compound  space group  case  functional  ΔE_sub [eV]
AlAuTi  F-43m  Pb(Al) defect, substituted fraction x = 1/8  PET-OMat-S (machine-learned potential)  1.19